We ran DFT-r2SCAN on Sr₆Mg₂₀In₃ [R3̄m, rhombohedral] and found that its enthalpy of formation is -0.17 eV atom⁻¹.
When BaLa2Ga3Al2 [R-3m] is calculated with r2SCAN+rVV10, the total magnetic moment per atom is 0.00 μB per atom.
When Ba₂InVO₆ [Fm3̄m, cubic] is calculated with DFT-r2SCAN, the mean atomic volume is 13.4 Å³/atom.
When AgSc₁₅O₁₆(SeO₃)₈ [P1, triclinic] is calculated with DFT-r2SCAN, the mean atomic volume is 13.5 Å³/atom.
When BaPd₂Zn₉ [I4₁/amd, tetragonal] is calculated with DFT-r2SCAN, the total magnetic moment per atom is 0.00 μB per atom.
We ran DFT-r2SCAN on ZrRh [Cmcm] and found that its enthalpy of formation is -0.85 eV atom⁻¹.
We ran HSE06+D3 on W₅Mo₄S₃₀ [P3, trigonal] and found that its total magnetic moment per atom is 0.00 μB per atom.
We ran DFT-PBEsol on La₂Ni₂S [R3̄m, rhombohedral] and found that its total magnetic moment per atom is 0.00 μB per atom.
When a Cs₂HfSBr₄(100) slab [P4/mmm, tetragonal] (against: water) is calculated with r2SCAN+rVV10, the ionisation potential from a semi-local functional is 4.75 eV and the semilocal EA is 1.95 eV.
We ran DFT-r2SCAN on the (10-10) surface of Al35VN36 [P3m1] (remark: may be polar) and found that its surface energy per unit area is 2.40 J m-2.
We ran DFT-r2SCAN on an YCoSi₂(131) slab [Cmcm, orthorhombic] and found that its r2SCAN E_ads(NH₃, molecular) is -1.05 eV.
We ran the study of doping limits (r2SCAN+rVV10, against HSE06's band edges) on NaMg₂GaTe₄ [Pnma, orthorhombic] and found that its n-type doping limit (E_CBM − E_F) is 0.80 eV, its p-type doping limit relative to the valence band maximum is 0.82 eV and its doping limit (lesser of n-type and p-type) is 0.80 eV.
We ran r2SCAN+rVV10 on Nb₃TeS₃ [P6₃/m, hexagonal] and found that its density is 5.38 g/cm3, its energy relative to competing phases is 141 meV/atom, its cohesive energy E_c is 5.57 eV atom⁻¹ and its density of states at the Fermi level is 0.33 per eV per atom.
We ran the study of doping limits (r2SCAN, against HSE06's band edges) on ZnZr2N2Se2 [R3m] and found that its p-type doping limit relative to the valence band maximum is -0.28 eV and its n-type doping limit (E_CBM − E_F) is 0.09 eV.
We ran r2SCAN+rVV10 on gallium oxyhydroxide [R3m, rhombohedral] and found that its shear modulus of elasticity is 49 GPa and its modulus of elasticity is 130 GPa.
When the (210) surface of ZrRhGe [F-43m] is calculated with DFT-r2SCAN, the electron work function is 4.15 eV.